Simulation summary

La2MnPd3Sb4 (space group P-4m2) by DFT (r2SCAN) -> modulus of the Mn atomic spin moment with SO coupling 4.00 μ_B
B2FeMn2 (space group P4/mbm) by DFT (r2SCAN) -> reflectivity (450 nm) 47 %, reflectivity (550 nm) 59 %, reflectivity (633 nm) 61 %, reflectivity (650 nm) 61 %